Calculated properties

When AgRuF6 [R-3] is calculated with DFT (PBE), the E_f is -1.64 eV per atom.
We ran r2SCAN meta-GGA on Fe5SnS8 (iron tin sulfide) [R-3m] and found that its E_f is -0.53 eV per atom.
When MnCrWO6 [P42nm] is calculated with r²SCAN+U, the E_f is -2.19 eV per atom.
We ran HSE06 hybrid DFT on B4 MgS and found that its E_f is -1.58 eV per atom. Experimentally, MgS (niningerite, Fm-3m) has a formation enthalpy of -348 kJ/mol (298.15 K).
We ran r2SCAN meta-GGA on Ti2Ta2VC5 (titanium tantalum vanadium carbide) [I4/mmm] and found that its E_f is -0.79 eV per atom.
We ran r²SCAN+U on RhSc3FeAg3O9 [P3m1] and found that its E_f is -2.20 eV per atom.
We ran optB86b-vdW on K2PdTe2 (potassium palladium telluride) [Immm] and found that its E_f is -0.82 eV per atom.
We ran r2SCAN meta-GGA on RbSnF3 (rubidium tin fluoride) [P31c] and found that its E_f is -2.62 eV per atom.